Computed values

## TaVC<sub>2</sub> (#141)
r2SCAN meta-GGA results
max. atomic moment: 0.82 μB
spontaneous magnetization: 0.00 T
magnitude of the spin polarisation of the Fermi-level density of states: 0.0 %
FM stabilisation energy against the most favourable competing order: -54 meV per magnetic atom

## α-sodium hydroxide (#63)
rev-vdW-DF2 results
net magnetic moment μ: 0.00 μB/atom

## Ni<sub>9</sub>Zn<sub>7</sub>B<sub>4</sub> (#6)
r2SCAN meta-GGA results
formation energy per atom: -0.24 eV per atom

## NdVO<sub>2</sub>N (#33)
r2SCAN meta-GGA results
remark: 4f moments left out
max. atomic moment: 0.75 μB
spontaneous magnetization: 0.00 T
FM stabilisation energy against the most favourable competing order: -11 meV per magnetic atom